First-principles data

crystal, space group, system, functional, result
CaPt3Ga4, P4/mmm, on the lattice of SrPt3Ga4, HSE, density of states within about 0.2 eV of the Fermi level 0.366 states/eV per atom
infinite-layer LaNiO2, -, -3% biaxial strain in the (100) plane, HSE, density of states within about 0.2 eV of the Fermi level 0.057 states/eV per atom; spin polarisation near the Fermi level 68.32 %; largest spin moment on one atom 1.005 μB
Pd5Ag3, No. 65, -0.8% uniaxial strain along [010], GGA-PBEsol, "density of states within about 0.2 eV of the Fermi level 0.838 states/eV per atom; energy relative to the unstrained cell 0.291 meV/atom; uniaxial stress, positive in tension -0.702 GPa"
WNb, No. 227, on the lattice of TaNb, LDA (VWN), density of states within about 0.2 eV of the Fermi level 0.784 states/eV per atom; mean Fermi velocity 6.272 10⁵ m/s
Fe2P-type Pd2Ge, -, -, HSE12s, density of states within about 0.2 eV of the Fermi level 0.168 states/eV per atom
ScTi2N2, No. 71, -, r2SCAN-L, density of states within about 0.2 eV of the Fermi level 0.536 states/eV per atom
Ba2SrGa2, No. 164, -, vdW-DF3-opt2, density of states within about 0.2 eV of the Fermi level 0.773 states/eV per atom
LaTi2SnC, No. 123, -, GGA-PBEsol, density of states within about 0.2 eV of the Fermi level 0.990 states/eV per atom; spin polarisation near the Fermi level 1.27 %; shear modulus (Hill average) 49.02 GPa; Young's modulus (Hill average) 127.5 GPa; elastic constant C11 206.0 GPa; elastic constant C12 112.2 GPa
Mo2TiC3, No. 139, -, r²SCAN, density of states within about 0.2 eV of the Fermi level 0.447 states/eV per atom
SrCaAuGa, R3m, -, HSE, density of states within about 0.2 eV of the Fermi level 0.578 states/eV per atom; mean Fermi velocity 5.177 10⁵ m/s
TlSiO3, No. 162, -, GGA-PBEsol, density of states within about 0.2 eV of the Fermi level 0.059 states/eV per atom; shear modulus (Hill average) 36.63 GPa; Young's modulus (Hill average) 97.61 GPa; elastic constant C11 170.2 GPa; elastic constant C12 79.74 GPa; elastic constant C13 61.28 GPa
Mg2PtZn3, No. 166, -, GGA-PBEsol, density of states within about 0.2 eV of the Fermi level 0.261 states/eV per atom; shear modulus (Hill average) 62.66 GPa; Young's modulus (Hill average) 156.6 GPa; elastic constant C11 171.7 GPa; elastic constant C12 57.70 GPa; elastic constant C13 65.46 GPa
KBaTa2O6, No. 225, -, WC, density of states within about 0.2 eV of the Fermi level 0.165 states/eV per atom
YHfGe, P4/nmm, -, r2SCAN+SOC, density of states within about 0.2 eV of the Fermi level 0.659 states/eV per atom
Au2AgAl, No. 166, -, r2SCAN+D3(BJ), "density of states within about 0.2 eV of the Fermi level 0.216 states/eV per atom; mean Fermi velocity 9.400 10⁵ m/s; Drude plasma energy (mean over directions) 6.334 eV; Drude plasma energy (in the basal plane) 6.212 eV; Drude plasma energy (along c) 6.572 eV; resistivity times mean free path, ρλ (mean over directions) 14.01 10⁻¹⁶ Ω m²"
ZrTa2C, No. 65, -1% biaxial strain in the (001) plane, LDA, density of states within about 0.2 eV of the Fermi level 0.523 states/eV per atom; mean Fermi velocity 3.657 10⁵ m/s